Relaxed structures from a DFT study of Ni at the coincidence interface of Ru(0001) with Ti(0001)

They can include metastable forms and reference structures, such as a clean host or a free molecule. Learned potentials proposed many of the starting structures, and made any amorphous part.

A periodic cell (NiRu95Ti52), relaxed in r2SCAN with the first 29 atoms held:
148
Lattice="10.8168 0 0 -5.4084 9.3676 0 -5.4084 3.1225 21.8611" pbc="T T T"
Ti -4.581 6.018 18.827
Ti 5.49 3.174 18.908
Ti -2.504 3.744 18.884
Ti 0.239 4.628 18.886
Ti 3.228 5.356 18.884
Ti -1.746 6.794 18.908
Ti 1.175 7.486 18.897
Ti -6.671 8.085 18.908
Ti -3.651 8.953 18.884
Ti -0.779 9.666 18.897
Ti -8.731 10.269 18.897
Ti -5.787 10.888 18.886
Ti -2.787 11.906 18.886
Ru 3.575 4.398 21.034
Ru -4.574 4.484 21.018
Ru -1.848 4.523 21.034
Ru -5.912 6.779 21.018
Ru -3.257 6.791 21.018
Ru -0.455 6.775 21.002
Ru 2.245 6.794 21.012
Ru -4.653 9.132 21.034
Ru -1.913 9.085 21.012
Ru 0.827 9.14 21.046
Ru -7.3 9.213 21.002
Ru -0.58 11.433 21.002
Ru -8.667 11.541 21.012
Ru 0.93 4.431 21.095
Ru -3.303 11.407 21.095
Ru -5.962 11.584 21.095
Ru -0.524 2.113 1.321
Ru 2.182 2.115 1.322
Ru 4.906 2.118 1.343
Ru 3.546 4.44 1.318
Ru -1.868 4.477 1.318
Ru 0.827 4.458 1.322
Ru 6.255 4.457 1.31
Ru -3.238 6.815 1.31
Ru -0.537 6.816 1.342
Ru 2.178 6.774 1.35
Ru 4.876 6.782 1.31
Ru -4.602 9.138 1.319
Ru 3.524 9.121 1.343
Ru -1.895 9.156 1.35
Ru 7.612 2.124 1.35
Ru 0.828 9.141 1.364
Ru 0.828 1.333 3.437
Ru 3.53 1.343 3.44
Ru 8.951 1.334 3.441
Ru -0.524 3.676 3.436
Ru 2.182 3.676 3.436
Ru 4.891 3.68 3.429
Ru 7.596 3.683 3.437
Ru -1.882 6.021 3.429
Ru 0.823 6.011 3.441
Ru 3.535 6.009 3.437
Ru 6.238 6.018 3.444
Ru -3.236 8.362 3.437
Ru 4.885 8.354 3.43
Ru 6.243 1.342 3.458
Ru -0.533 8.361 3.458
Ru 2.184 8.351 3.458
Ru -0.521 2.116 5.589
Ru 2.182 2.115 5.589
Ru 4.877 2.107 5.593
Ru 7.589 2.11 5.599
Ru -1.872 4.451 5.589
Ru 0.831 4.457 5.588
Ru 3.528 4.457 5.588
Ru 6.235 4.461 5.562
Ru -3.227 6.793 5.563
Ru -0.51 6.795 5.593
Ru 2.18 6.803 5.599
Ru 4.893 6.801 5.564
Ru -4.573 9.145 5.588
Ru -1.868 9.141 5.599
Ru 0.83 9.14 5.587
Ru 3.533 9.152 5.593
Ni -4.576 6.018 7.612
Ru -1.883 1.348 7.715
Ru 0.833 1.335 7.703
Ru 3.528 1.319 7.715
Ru 6.223 1.33 7.718
Ru -3.249 3.684 7.684
Ru -0.521 3.674 7.702
Ru 2.181 3.678 7.702
Ru 4.868 3.671 7.678
Ru -1.859 6.005 7.678
Ru 0.849 6.019 7.714
Ru 3.553 6.034 7.684
Ru -3.22 8.337 7.685
Ru -0.509 8.347 7.718
Ru -5.925 8.379 7.679
Ru 2.187 8.377 7.718
Ru 6.145 4.519 9.746
Ru -3.228 6.684 9.748
Ru 4.992 6.849 9.745
Ru -1.898 4.388 9.839
Ru 3.49 4.513 9.838
Ru 0.832 9.14 9.849
Ru -4.505 9.152 9.84
Ru -0.489 2.123 9.873
Ru 2.161 2.139 9.873
Ru 4.829 2.127 9.884
Ru 7.528 2.135 9.879
Ru 0.823 4.425 9.875
Ru -0.499 6.742 9.884
Ru 2.234 6.844 9.878
Ru -1.857 9.076 9.88
Ru 3.577 9.186 9.885
Ti -2.009 2.118 11.978
Ti 3.824 3.569 12.002
Ti -4.013 4.249 11.959
Ti -1.253 5.158 11.998
Ti 1.57 5.746 11.976
Ti 4.416 6.415 11.953
Ti -3.335 7.397 11.957
Ti -0.424 8.012 11.996
Ti 2.428 8.629 11.995
Ti -5.497 9.337 12
Ti -2.487 10.197 11.979
Ti 0.471 10.789 11.998
Ti 0.829 2.898 12.069
Ti -4.583 6.02 14.233
Ti 2.511 2.438 14.325
Ti 5.413 3.147 14.277
Ti -2.47 3.824 14.29
Ti 0.383 4.588 14.324
Ti 3.28 5.29 14.288
Ti -1.685 6.745 14.274
Ti 1.236 7.454 14.284
Ti -6.659 8.165 14.273
Ti -3.737 8.945 14.29
Ti -0.841 9.632 14.286
Ti 2.085 10.342 14.284
Ti -5.823 11.036 14.325
Ti 0.827 2.897 16.63
Ti 3.787 3.632 16.581
Ti -4.139 4.337 16.551
Ti -1.29 5.094 16.58
Ti 1.653 5.768 16.6
Ti -6.258 6.476 16.551
Ti -3.345 7.243 16.551
Ti -0.434 7.941 16.607
Ti 2.496 8.65 16.605
Ti -5.426 9.332 16.581
Ti -2.507 10.117 16.602
Ti 0.418 10.832 16.605
Ti -7.479 11.541 16.602

A slab (NiRu95Ti52, net moment 14.4 μB), relaxed in r2SCAN with the first 29 atoms held:
148
Lattice="10.8168 0 0 -5.4084 9.3676 0 0 0 32.56" pbc="T T F"
Ti 4.628 0.299 13.322
Ti 7.493 0.902 13.322
Ti -0.381 1.521 13.312
Ti 2.62 2.539 13.312
Ti 5.489 3.175 13.334
Ti 8.312 3.745 13.309
Ti 0.238 4.629 13.312
Ti 3.227 5.357 13.309
Ti 6.235 6.019 13.253
Ti -1.747 6.795 13.334
Ti 1.174 7.487 13.322
Ti 4.145 8.086 13.334
Ti -3.652 8.955 13.309
Ru 4.827 2.066 15.428
Ru 7.557 2.175 15.438
Ru 6.242 4.485 15.444
Ru -3.258 6.792 15.444
Ru -0.456 6.776 15.428
Ru 2.244 6.795 15.438
Ru 4.903 6.78 15.444
Ru -1.915 9.086 15.438
Ru 3.516 9.214 15.428
Ru 2.104 2.04 15.521
Ru -0.555 2.217 15.521
Ru 0.929 4.432 15.521
Ru 3.573 4.399 15.46
Ru -1.849 4.524 15.46
Ru -4.655 9.133 15.46
Ru 0.826 9.141 15.472
Ti -0.003 0.018 6.5
Ti 2.913 0.748 6.517
Ti 5.828 1.452 6.517
Ti 8.742 2.164 6.516
Ti 0.828 2.896 6.512
Ti 3.735 3.615 6.5
Ti 6.656 4.337 6.5
Ti -1.249 5.054 6.5
Ti 1.646 5.776 6.517
Ti 4.571 6.496 6.499
Ti -3.333 7.223 6.5
Ti -0.421 7.948 6.516
Ti 2.486 8.656 6.516
Ti 4.569 0.255 8.683
Ti 7.488 0.976 8.683
Ti -0.405 1.691 8.683
Ti 2.487 2.431 8.684
Ti 5.397 3.141 8.662
Ti 8.315 3.854 8.663
Ti 0.401 4.565 8.683
Ti 3.323 5.301 8.663
Ti 6.237 6.019 8.66
Ti -1.668 6.731 8.662
Ti 1.244 7.457 8.683
Ti 4.164 8.183 8.662
Ti -3.745 8.902 8.664
Ti 2.898 0.754 11.046
Ti 8.754 2.173 11.046
Ti 3.791 3.634 11.025
Ti 6.68 4.321 11.014
Ti -1.295 5.094 11.024
Ti 1.645 5.76 11.046
Ti 4.544 6.482 11.013
Ti -3.334 7.252 11.013
Ti 5.392 9.327 11.025
Ti 5.829 1.467 11.055
Ti 0.827 2.895 11.071
Ti -0.437 7.941 11.055
Ti 2.498 8.646 11.055
Ru 2.173 0.527 17.633
Ru 4.87 0.539 17.593
Ru 7.577 0.572 17.594
Ru 10.275 0.572 17.627
Ru 3.521 2.876 17.623
Ru 6.21 2.894 17.599
Ru 8.915 2.915 17.629
Ru -0.505 5.242 17.622
Ru 2.203 5.25 17.628
Ru 4.881 5.237 17.609
Ru 7.587 5.241 17.608
Ru -1.865 7.561 17.596
Ru 0.843 7.58 17.603
Ru 3.538 7.603 17.596
Ru 6.231 7.582 17.608
Ru 0.825 2.897 17.651
Ru -0.54 2.12 19.728
Ru 2.179 2.104 19.728
Ru 4.882 2.107 19.71
Ru 7.574 2.122 19.714
Ru -1.881 4.468 19.719
Ru 0.834 4.466 19.734
Ru 3.539 4.452 19.719
Ru 6.234 4.457 19.716
Ru -3.232 6.8 19.715
Ru -0.521 6.804 19.709
Ru 2.187 6.807 19.713
Ru 4.881 6.8 19.715
Ru -4.593 9.136 19.72
Ru -1.878 9.129 19.722
Ru 0.824 9.142 19.711
Ru 3.521 9.145 19.717
Ru 2.175 0.552 21.871
Ru 4.88 0.556 21.861
Ru 7.581 0.561 21.86
Ru 10.287 0.556 21.871
Ru 0.823 2.898 21.865
Ru 3.529 2.897 21.868
Ru 6.228 2.896 21.875
Ru 8.933 2.901 21.868
Ru -0.532 5.238 21.868
Ru 2.183 5.239 21.868
Ru 4.877 5.242 21.875
Ru 7.586 5.24 21.875
Ru -1.884 7.574 21.868
Ru 0.826 7.582 21.86
Ru 3.533 7.581 21.867
Ru 6.233 7.579 21.868
Ru -0.529 2.115 24.01
Ru 2.175 2.115 24.011
Ru 4.876 2.119 24.017
Ru 7.586 2.12 24.018
Ru -1.883 4.455 24.021
Ru 0.823 4.46 24.008
Ru 3.53 4.451 24.022
Ru 6.231 4.458 24.009
Ru -3.239 6.8 24.022
Ru -0.511 6.812 23.984
Ru 2.159 6.811 23.985
Ru 4.884 6.801 24.021
Ru -4.587 9.143 24.011
Ru -1.88 9.14 24.005
Ru 0.823 9.121 23.985
Ru 3.524 9.142 24.004
Ru 4.905 0.539 26.043
Ru 7.558 0.539 26.043
Ru -0.525 5.268 26.045
Ru 2.174 5.267 26.044
Ru -1.855 7.572 26.046
Ni 0.823 7.583 26.027
Ru 3.501 7.567 26.045
Ru 2.153 0.566 26.056
Ru 10.307 0.568 26.058
Ru 0.822 2.874 26.055
Ru 3.528 2.895 26.055
Ru 6.236 2.909 26.061
Ru 8.937 2.899 26.054
Ru 4.892 5.233 26.06
Ru 7.572 5.232 26.061
Ru 6.23 7.582 26.055

A slab (NiRu96Ti52, net moment 11.9 μB), relaxed in r2SCAN with the first 29 atoms held:
149
Lattice="10.8168 0 0 -5.4084 9.3676 0 0 0 32.56" pbc="T T F"
Ti 4.628 0.299 13.322
Ti 7.493 0.902 13.322
Ti -0.381 1.521 13.312
Ti 2.62 2.539 13.312
Ti 5.489 3.175 13.334
Ti 8.312 3.745 13.309
Ti 0.238 4.629 13.312
Ti 3.227 5.357 13.309
Ti 6.235 6.019 13.253
Ti -1.747 6.795 13.334
Ti 1.174 7.487 13.322
Ti 4.145 8.086 13.334
Ti -3.652 8.955 13.309
Ru 4.827 2.066 15.428
Ru 7.557 2.175 15.438
Ru 6.242 4.485 15.444
Ru -3.258 6.792 15.444
Ru -0.456 6.776 15.428
Ru 2.244 6.795 15.438
Ru 4.903 6.78 15.444
Ru -1.915 9.086 15.438
Ru 3.516 9.214 15.428
Ru 2.104 2.04 15.521
Ru -0.555 2.217 15.521
Ru 0.929 4.432 15.521
Ru 3.573 4.399 15.46
Ru -1.849 4.524 15.46
Ru -4.655 9.133 15.46
Ru 0.826 9.141 15.472
Ni 0.04 6.304 4.904
Ti -0.008 0.014 6.52
Ti 2.895 0.758 6.523
Ti 5.831 1.448 6.504
Ti 8.747 2.149 6.522
Ti 0.806 2.951 6.487
Ti 3.73 3.613 6.488
Ti 6.658 4.347 6.487
Ti -1.22 5.093 6.523
Ti 4.58 6.501 6.502
Ti -3.279 7.215 6.468
Ti 2.436 8.606 6.479
Ti 1.624 5.786 6.57
Ti -0.416 7.921 6.563
Ti 5.401 3.141 8.642
Ti 6.254 6.039 8.642
Ti 4.557 0.298 8.691
Ti 7.49 0.948 8.663
Ti -0.38 1.709 8.681
Ti 2.461 2.45 8.669
Ti 8.293 3.833 8.66
Ti 0.392 4.551 8.734
Ti 3.363 5.286 8.676
Ti -1.69 6.732 8.713
Ti 1.249 7.473 8.742
Ti 4.122 8.187 8.653
Ti -3.737 8.868 8.658
Ti 2.891 0.756 11.041
Ti 5.837 1.468 11.05
Ti 8.753 2.174 11.039
Ti 3.792 3.623 11.02
Ti 6.673 4.327 11.007
Ti -1.301 5.088 11.022
Ti 1.649 5.756 11.041
Ti 4.544 6.485 11.011
Ti -3.346 7.252 11.02
Ti 5.389 9.324 11.022
Ti 0.831 2.889 11.075
Ti -0.444 7.949 11.051
Ti 2.504 8.656 11.061
Ru 2.172 0.527 17.63
Ru 4.87 0.539 17.596
Ru 7.577 0.572 17.596
Ru 10.275 0.572 17.625
Ru 0.825 2.897 17.649
Ru 3.521 2.876 17.625
Ru 6.209 2.894 17.598
Ru 8.915 2.915 17.63
Ru -0.505 5.242 17.625
Ru 2.203 5.249 17.631
Ru 4.882 5.237 17.608
Ru 7.587 5.24 17.608
Ru -1.865 7.561 17.598
Ru 0.843 7.58 17.596
Ru 3.539 7.603 17.598
Ru 6.231 7.582 17.608
Ru -0.539 2.12 19.728
Ru 2.179 2.103 19.728
Ru 4.882 2.107 19.71
Ru 7.574 2.121 19.714
Ru -1.88 4.468 19.72
Ru 0.834 4.466 19.728
Ru 3.538 4.452 19.72
Ru 6.234 4.457 19.716
Ru -3.231 6.8 19.716
Ru -0.52 6.805 19.71
Ru 2.187 6.807 19.715
Ru 4.88 6.8 19.716
Ru -4.593 9.136 19.72
Ru -1.878 9.129 19.714
Ru 0.825 9.141 19.712
Ru 3.521 9.145 19.71
Ru 2.174 0.552 21.87
Ru 4.878 0.553 21.863
Ru 7.582 0.558 21.863
Ru 10.287 0.556 21.87
Ru 0.823 2.897 21.865
Ru 3.527 2.897 21.87
Ru 6.229 2.899 21.87
Ru 8.934 2.899 21.87
Ru -0.527 5.239 21.87
Ru 2.178 5.24 21.87
Ru 4.88 5.24 21.87
Ru 7.583 5.239 21.871
Ru -1.881 7.578 21.871
Ru 0.826 7.582 21.863
Ru 3.53 7.583 21.87
Ru 6.233 7.58 21.871
Ru -0.53 2.116 24.012
Ru 2.175 2.115 24.012
Ru 4.88 2.114 24.009
Ru 7.582 2.116 24.01
Ru -1.88 4.459 24.013
Ru 0.824 4.458 24.012
Ru 3.528 4.456 24.013
Ru 6.232 4.458 24.014
Ru -3.233 6.8 24.014
Ru -0.528 6.801 24.009
Ru 2.176 6.8 24.01
Ru 4.879 6.799 24.014
Ru -4.587 9.142 24.013
Ru -1.881 9.141 24.01
Ru 0.823 9.142 24.01
Ru 3.525 9.142 24.009
Ru 2.175 0.555 26.056
Ru 4.882 0.555 26.055
Ru 7.583 0.554 26.055
Ru 10.287 0.555 26.056
Ru 0.824 2.897 26.054
Ru 3.528 2.896 26.056
Ru 6.234 2.896 26.057
Ru 8.937 2.898 26.056
Ru -0.527 5.24 26.057
Ru 2.176 5.238 26.056
Ru 4.881 5.238 26.057
Ru 7.585 5.24 26.057
Ru -1.88 7.583 26.057
Ru 0.823 7.583 26.055
Ru 3.526 7.58 26.057
Ru 6.23 7.581 26.056

A slab (NiRu95Ti52, net moment 15.9 μB), relaxed in r2SCAN with the first 29 atoms held:
148
Lattice="10.8168 0 0 -5.4084 9.3676 0 0 0 32.56" pbc="T T F"
Ti 4.628 0.299 13.322
Ti 7.493 0.902 13.322
Ti -0.381 1.521 13.312
Ti 2.62 2.539 13.312
Ti 5.489 3.175 13.334
Ti 8.312 3.745 13.309
Ti 0.238 4.629 13.312
Ti 3.227 5.357 13.309
Ti 6.235 6.019 13.253
Ti -1.747 6.795 13.334
Ti 1.174 7.487 13.322
Ti 4.145 8.086 13.334
Ti -3.652 8.955 13.309
Ru 4.827 2.066 15.428
Ru 7.557 2.175 15.438
Ru 6.242 4.485 15.444
Ru -3.258 6.792 15.444
Ru -0.456 6.776 15.428
Ru 2.244 6.795 15.438
Ru 4.903 6.78 15.444
Ru -1.915 9.086 15.438
Ru 3.516 9.214 15.428
Ru 2.104 2.04 15.521
Ru -0.555 2.217 15.521
Ru 0.929 4.432 15.521
Ru 3.573 4.399 15.46
Ru -1.849 4.524 15.46
Ru -4.655 9.133 15.46
Ru 0.826 9.141 15.472
Ti -0.001 0.014 6.502
Ti 2.915 0.745 6.519
Ti 5.83 1.448 6.519
Ti 8.743 2.161 6.519
Ti 0.829 2.892 6.515
Ti 3.737 3.612 6.502
Ti 6.657 4.333 6.503
Ti -1.248 5.052 6.502
Ti 1.647 5.773 6.52
Ti 4.573 6.493 6.501
Ti -3.332 7.221 6.502
Ti -0.42 7.945 6.518
Ti 2.487 8.652 6.519
Ti 4.571 0.252 8.685
Ti 7.489 0.974 8.686
Ti -0.404 1.688 8.686
Ti 2.488 2.43 8.686
Ti 5.398 3.138 8.665
Ti 8.316 3.851 8.666
Ti 0.402 4.563 8.685
Ti 3.325 5.299 8.665
Ti 6.239 6.016 8.662
Ti -1.667 6.728 8.664
Ti 1.245 7.455 8.685
Ti 4.166 8.18 8.664
Ti -3.743 8.9 8.666
Ti 2.899 0.754 11.046
Ti 8.754 2.171 11.047
Ti 3.792 3.632 11.025
Ti 6.681 4.32 11.014
Ti -1.294 5.093 11.025
Ti 1.647 5.758 11.046
Ti 4.545 6.48 11.014
Ti -3.332 7.25 11.014
Ti 5.393 9.325 11.025
Ti 5.83 1.466 11.056
Ti 0.827 2.894 11.071
Ti -0.436 7.941 11.056
Ti 2.498 8.645 11.056
Ru 2.172 0.528 17.63
Ru 4.87 0.539 17.596
Ru 7.577 0.572 17.596
Ru 10.275 0.573 17.625
Ru 3.521 2.877 17.624
Ru 6.208 2.894 17.603
Ru 8.915 2.913 17.63
Ru -0.505 5.242 17.624
Ru 2.204 5.248 17.631
Ru 4.88 5.236 17.609
Ru 7.586 5.24 17.608
Ru -1.865 7.561 17.597
Ru 0.844 7.579 17.596
Ru 3.538 7.602 17.602
Ru 6.231 7.581 17.608
Ru 0.825 2.897 17.653
Ru -0.539 2.12 19.729
Ru 2.182 2.102 19.729
Ru 4.879 2.105 19.712
Ru 7.573 2.121 19.715
Ru -1.88 4.468 19.717
Ru 0.834 4.469 19.73
Ru 3.538 4.452 19.728
Ru 6.234 4.46 19.717
Ru -3.231 6.8 19.715
Ru -0.52 6.804 19.709
Ru 2.184 6.805 19.716
Ru 4.883 6.799 19.716
Ru -4.593 9.136 19.718
Ru -1.879 9.129 19.714
Ru 0.824 9.141 19.71
Ru 3.52 9.144 19.711
Ru 2.175 0.551 21.87
Ru 4.878 0.55 21.862
Ru 7.581 0.557 21.859
Ru 10.287 0.556 21.866
Ru 0.823 2.897 21.862
Ru 3.525 2.905 21.855
Ru 6.228 2.899 21.869
Ru 8.933 2.899 21.867
Ru -0.529 5.24 21.869
Ru 2.188 5.233 21.857
Ru 4.872 5.236 21.855
Ru 7.584 5.24 21.87
Ru -1.881 7.577 21.868
Ru 0.824 7.582 21.863
Ru 3.53 7.583 21.869
Ru 6.234 7.581 21.87
Ru -0.53 2.116 24.009
Ru 2.179 2.123 24.005
Ru 4.874 2.123 24.001
Ru 7.581 2.116 24.007
Ru -1.881 4.459 24.013
Ru 0.832 4.458 24.005
Ni 3.528 4.456 23.974
Ru 6.221 4.458 24.006
Ru -3.232 6.801 24.015
Ru -0.531 6.802 24.01
Ru 2.179 6.792 24.002
Ru 4.874 6.79 24.006
Ru -4.588 9.142 24.013
Ru -1.881 9.139 24.011
Ru 0.823 9.142 24.009
Ru 3.525 9.141 24.005
Ru 0.817 2.893 26.035
Ru 3.527 2.914 26.037
Ru 6.237 2.893 26.037
Ru 2.191 5.229 26.037
Ru 4.865 5.229 26.038
Ru 3.524 7.586 26.037
Ru 2.18 0.561 26.052
Ru 4.875 0.561 26.051
Ru 7.592 0.558 26.055
Ru 10.276 0.562 26.055
Ru 8.937 2.887 26.055
Ru -0.518 5.242 26.052
Ru 7.576 5.243 26.053
Ru -1.881 7.583 26.059
Ru 0.824 7.575 26.051
Ru 6.228 7.573 26.053

A slab (NiRu96Ti52, net moment 11.9 μB), relaxed in r2SCAN with the first 29 atoms held:
149
Lattice="10.8168 0 0 -5.4084 9.3676 0 0 0 32.56" pbc="T T F"
Ti 4.628 0.299 13.322
Ti 7.493 0.902 13.322
Ti -0.381 1.521 13.312
Ti 2.62 2.539 13.312
Ti 5.489 3.175 13.334
Ti 8.312 3.745 13.309
Ti 0.238 4.629 13.312
Ti 3.227 5.357 13.309
Ti 6.235 6.019 13.253
Ti -1.747 6.795 13.334
Ti 1.174 7.487 13.322
Ti 4.145 8.086 13.334
Ti -3.652 8.955 13.309
Ru 4.827 2.066 15.428
Ru 7.557 2.175 15.438
Ru 6.242 4.485 15.444
Ru -3.258 6.792 15.444
Ru -0.456 6.776 15.428
Ru 2.244 6.795 15.438
Ru 4.903 6.78 15.444
Ru -1.915 9.086 15.438
Ru 3.516 9.214 15.428
Ru 2.104 2.04 15.521
Ru -0.555 2.217 15.521
Ru 0.929 4.432 15.521
Ru 3.573 4.399 15.46
Ru -1.849 4.524 15.46
Ru -4.655 9.133 15.46
Ru 0.826 9.141 15.472
Ni 7.12 2.628 4.903
Ti -0.007 0.013 6.488
Ti 2.914 0.753 6.508
Ti 5.854 1.477 6.548
Ti 0.844 2.9 6.514
Ti 3.792 3.604 6.47
Ti 6.669 4.297 6.532
Ti -1.287 5.004 6.462
Ti 1.643 5.775 6.538
Ti 4.554 6.503 6.51
Ti -3.325 7.212 6.49
Ti -0.417 7.937 6.518
Ti 2.469 8.72 6.484
Ti 8.718 2.174 6.573
Ti -1.655 6.702 8.643
Ti 4.137 8.2 8.648
Ti -3.743 8.895 8.645
Ti 4.546 0.232 8.687
Ti 7.485 0.962 8.739
Ti -0.357 1.676 8.694
Ti 2.511 2.447 8.668
Ti 5.385 3.143 8.711
Ti 8.326 3.877 8.719
Ti 0.365 4.567 8.675
Ti 3.33 5.264 8.66
Ti 6.228 6.049 8.665
Ti 1.27 7.482 8.675
Ti 2.889 0.758 11.04
Ti 8.761 2.172 11.039
Ti 3.78 3.634 11.031
Ti 6.675 4.327 11.011
Ti -1.288 5.104 11.03
Ti 1.643 5.761 11.043
Ti 4.54 6.483 11.009
Ti -3.325 7.253 11.007
Ti 5.391 9.316 11.02
Ti 5.821 1.464 11.052
Ti 0.829 2.899 11.068
Ti -0.437 7.941 11.051
Ti 2.5 8.637 11.061
Ru 2.172 0.527 17.63
Ru 4.87 0.539 17.597
Ru 7.577 0.572 17.596
Ru 10.275 0.572 17.625
Ru 0.825 2.896 17.649
Ru 3.521 2.876 17.625
Ru 6.21 2.894 17.599
Ru 8.915 2.914 17.631
Ru -0.505 5.242 17.625
Ru 2.203 5.249 17.63
Ru 4.882 5.237 17.608
Ru 7.587 5.24 17.608
Ru -1.865 7.561 17.598
Ru 0.843 7.58 17.596
Ru 3.539 7.603 17.598
Ru 6.231 7.582 17.608
Ru -0.539 2.12 19.728
Ru 2.179 2.103 19.728
Ru 4.882 2.107 19.71
Ru 7.574 2.121 19.715
Ru -1.88 4.468 19.72
Ru 0.834 4.465 19.728
Ru 3.539 4.452 19.72
Ru 6.234 4.457 19.716
Ru -3.231 6.8 19.716
Ru -0.52 6.804 19.71
Ru 2.187 6.807 19.714
Ru 4.88 6.8 19.716
Ru -4.593 9.136 19.72
Ru -1.878 9.129 19.714
Ru 0.825 9.141 19.712
Ru 3.521 9.145 19.71
Ru 2.175 0.552 21.87
Ru 4.878 0.553 21.863
Ru 7.582 0.558 21.863
Ru 10.287 0.556 21.87
Ru 0.824 2.897 21.865
Ru 3.527 2.896 21.87
Ru 6.229 2.899 21.87
Ru 8.934 2.899 21.87
Ru -0.527 5.239 21.87
Ru 2.179 5.24 21.87
Ru 4.88 5.24 21.87
Ru 7.583 5.239 21.871
Ru -1.881 7.578 21.871
Ru 0.826 7.582 21.863
Ru 3.53 7.583 21.87
Ru 6.233 7.58 21.871
Ru -0.53 2.116 24.012
Ru 2.175 2.115 24.012
Ru 4.88 2.114 24.008
Ru 7.582 2.116 24.01
Ru -1.88 4.459 24.013
Ru 0.824 4.458 24.013
Ru 3.528 4.456 24.014
Ru 6.232 4.458 24.014
Ru -3.233 6.8 24.014
Ru -0.528 6.801 24.009
Ru 2.176 6.8 24.01
Ru 4.879 6.799 24.014
Ru -4.587 9.141 24.013
Ru -1.88 9.141 24.01
Ru 0.823 9.142 24.01
Ru 3.525 9.142 24.009
Ru 2.175 0.555 26.056
Ru 4.882 0.555 26.055
Ru 7.583 0.554 26.055
Ru 10.287 0.555 26.056
Ru 0.824 2.897 26.054
Ru 3.528 2.896 26.056
Ru 6.234 2.895 26.057
Ru 8.937 2.898 26.056
Ru -0.527 5.24 26.057
Ru 2.176 5.238 26.056
Ru 4.881 5.238 26.057
Ru 7.585 5.24 26.057
Ru -1.88 7.583 26.057
Ru 0.823 7.583 26.055
Ru 3.526 7.58 26.057
Ru 6.231 7.581 26.056
